[HSEsol] Li2MgGeSe4 (I-4): volume = 23.8 Å^3/atom